Calculated properties

Crystal  Space group  Case  Functional  Remark  Result
hexagonal MoSe2 (0001)/orthorhombic LaYO3 (100) junction  -  -  r2SCAN+rVV10 with HSE06 band edges  -  band offset VBM(MoSe2) − VBM(LaYO3) 1.20 eV; band offset CBM(MoSe2) − CBM(LaYO3) -3.75 eV
Ir2B  No. 166  spin-paired calculation  DFT (r2SCAN)  -  E_form -0.17 eV/atom
fcc Au (110)/orthorhombic P2O5 (100) interface  -  -  r2SCAN+rVV10 with HSE06 band edges  this method failed a lab check: a barrier's change between two metals on one substrate  Schottky barrier to the conduction band 1.55 eV; Schottky barrier to the valence band 6.06 eV
Sr/Ge (110) metal-semiconductor junction  -  -  r2SCAN with HSE06 band edges  -  Schottky barrier to the conduction band 0.699 eV; Schottky barrier to the valence band -0.0467 eV
Pm-3m TiRu(100) on P42/nmc ZrO2(001), fit 4  -  -  r2SCAN+rVV10  this method failed a lab check: work of separation  work of separation (WoS) 2.42 J m-2
trigonal Rb2PtC2 (10-10)/pyrochlore La2Zr2O7 (110) junction  -  -  r2SCAN+rVV10 with HSE06 band edges  -  band offset VBM(Rb2PtC2) − VBM(La2Zr2O7) 3.51 eV; band offset CBM(Rb2PtC2) − CBM(La2Zr2O7) -0.546 eV
tetragonal yttrium pyrogermanate  -  -  DFT (r2SCAN)  -  elastic shear modulus 61 GPa; Young's modulus 161 GPa
trigonal ZrSe2 (0001)/cubic Si (100) junction, lattice match 3  -  -  r2SCAN+rVV10 with HSE06 band edges  -  band offset VBM(ZrSe2) − VBM(Si) -0.0232 eV; band offset CBM(ZrSe2) − CBM(Si) -0.293 eV
rhombohedral MoB2 (10-14) grown on rhombohedral Bi2Te3 (0001)  -  -  r2SCAN+rVV10  this method failed a lab check: work of separation  work of separation (WoS) 0.777 J m-2
ZnxCd1−xSe (x = 0.375)/Zn0.1875Cd0.6875Mg0.125S0.8125Se0.1875 heterostructure on a (001) InP substrate  -  -  HSE06 + SOC  -  band offset CBM(Zn0.1875Cd0.6875Mg0.125S0.8125Se0.1875) − CBM(Zn0.375Cd0.625Se) 0.129 eV; band offset VBM(Zn0.375Cd0.625Se) − VBM(Zn0.1875Cd0.6875Mg0.125S0.8125Se0.1875) 0.498 eV; theoretical E_g(Zn0.375Cd0.625Se) 1.62 eV; theoretical E_g(Zn0.1875Cd0.6875Mg0.125S0.8125Se0.1875) 2.25 eV
Fm-3m CoSi2(110) on Pca21 ZrO2(110)  -  -  r2SCAN+rVV10 with HSE06 band edges  this method failed a lab check: a barrier's change between two metals on one substrate  Schottky barrier to the conduction band 1.63 eV; Schottky barrier to the valence band 3.88 eV
trigonal Nd2O2Se (0001)/trigonal La2O3 (0001) junction  -  -  r2SCAN+rVV10 with HSE06 band edges  4f levels left out  band offset VBM(Nd2O2Se) − VBM(La2O3) 1.85 eV; band offset CBM(Nd2O2Se) − CBM(La2O3) -0.437 eV
tetragonal CuGaTe2 (110) grown on cubic InP (110)  -  -  r2SCAN+rVV10  -  work of separation (WoS) 1.34 J m-2; shortest interatomic distance across the interface 2.22 Å; dipole potential step across the interface 0.00784 eV
orthorhombic ZnGeN2 (010)/orthorhombic Ta3N5 (110) junction  -  -  r2SCAN+rVV10 with HSE06 band edges  -  band offset VBM(ZnGeN2) − VBM(Ta3N5) -0.282 eV; band offset CBM(ZnGeN2) − CBM(Ta3N5) 0.748 eV
orthorhombic PbZrO3 (001)/tetragonal CdSnAs2 (100) junction  -  -  r2SCAN+rVV10 with HSE06 band edges  -  band offset VBM(PbZrO3) − VBM(CdSnAs2) -1.43 eV; band offset CBM(PbZrO3) − CBM(CdSnAs2) 1.91 eV
rock-salt ThSe (100)/trigonal SnS2 (0001) interface  -  -  r2SCAN+rVV10 with HSE06 band edges  this method failed a lab check: a barrier's change between two metals on one substrate  Schottky barrier to the conduction band 0.946 eV; Schottky barrier to the valence band 1.34 eV
PdY on amorphous HfO2  -  -  DFT (r2SCAN)  a learned potential made the glass; this method failed a lab check: effective work function on HfO₂  effective work function 3.41 eV
Fm-3m BaO(100) on Fm-3m CaS(100)  -  -  r2SCAN+rVV10  -  work of separation (WoS) 0.988 J m-2; shortest interatomic distance across the interface 2.62 Å; dipole potential step across the interface -2.21 eV
tetragonal MgSiAs2 (001) grown on cubic SrO (100)  -  -  r2SCAN+rVV10  -  work of separation (WoS) 0.411 J m-2; shortest interatomic distance across the interface 1.98 Å; dipole potential step across the interface 1.77 eV
SrxPb1−xHfO3 (x = 0.5)/BaSnxGe1−xO3 (x = 0.5) heterostructure on a (001) PbHf0.25Sn0.75O3 substrate  -  -  a dielectric-dependent hybrid + SOC  this method failed a lab check: barrier for electrons  band offset CBM(BaSn0.5Ge0.5O3) − CBM(Sr0.5Pb0.5HfO3) -3.38 eV
cubic LiCl (100)/orthorhombic SrZrO3 (101) junction  -  -  r2SCAN+rVV10 with HSE06 band edges  -  band offset VBM(LiCl) − VBM(SrZrO3) -0.472 eV; band offset CBM(LiCl) − CBM(SrZrO3) 2.12 eV
P42/mnm TaO2(100) on I-42m Cu2ZnGeSe4(103)  -  -  r2SCAN+rVV10 with HSE06 band edges  this method failed a lab check: a barrier's change between two metals on one substrate  Schottky barrier to the conduction band 0.333 eV; Schottky barrier to the valence band 0.462 eV
orthorhombic LiC (101) grown on cubic RbBr (100)  -  -  r2SCAN+rVV10  -  work of separation (WoS) 0.243 J m-2; shortest interatomic distance across the interface 2.73 Å; dipole potential step across the interface 0.403 eV
orthorhombic YCuS2 (100)/tetragonal AlGaAs2 (001) [zincblende (100)] junction  -  -  r2SCAN+rVV10 with HSE06 band edges  -  band offset VBM(YCuS2) − VBM(AlGaAs2) -1.11 eV; band offset CBM(YCuS2) − CBM(AlGaAs2) -0.209 eV
Cu (111)/N-terminated Ta2N (−12−11)  -  -  r2SCAN+rVV10  -  interfacial cleavage energy 2.90 J m-2; work of adhesion (limited to the metal's work of cohesion) 2.90 J m-2; Young's contact angle 55.6 degrees; metal–substrate distance 1.42 Å
P-3c1 Mg4Nb2O9(0001) on P-3m1 CaMg2N2(0001)  -  -  r2SCAN+rVV10  -  work of separation (WoS) 1.04 J m-2; shortest interatomic distance across the interface 2.08 Å; dipole potential step across the interface -0.151 eV
cubic NaCl (100)/hexagonal CuAlO2 (10-10) junction  -  -  r2SCAN+rVV10 with HSE06 band edges  -  band offset VBM(NaCl) − VBM(CuAlO2) -2.04 eV; band offset CBM(NaCl) − CBM(CuAlO2) 1.15 eV
P63/mmc WB2(0001) on P63/mmc Ru(0001)  -  -  r2SCAN+rVV10  -  work of separation (WoS) 5.97 J m-2; shortest interatomic distance across the interface 2.50 Å; work function of WB2 minus that of Ru -0.261 eV
D019 trititanium aluminide  -  -  DFT (r2SCAN)  -  energy liberated by reaction with solid Al 0.74 eV per Al atom; weight gain in the first step of aluminum uptake 31.6 %
bilayer with PbO on top of WSe2  -  -  r2SCAN+rVV10  -  binding energy per unit area 13.4 meV/Å^2; d_int 3.67 Å; interlayer dipole step -0.134 eV
monoclinic CuAl (11-2) grown on tetragonal CaO2 (001)  -  -  r2SCAN+rVV10  this method failed a lab check: work of separation  work of separation (WoS) 6.66 J m-2
cubic MgS (100)/monoclinic Y2MoO6 (010) junction  -  -  r2SCAN+rVV10 with HSE06 band edges  -  band offset VBM(MgS) − VBM(Y2MoO6) 1.72 eV; band offset CBM(MgS) − CBM(Y2MoO6) 2.23 eV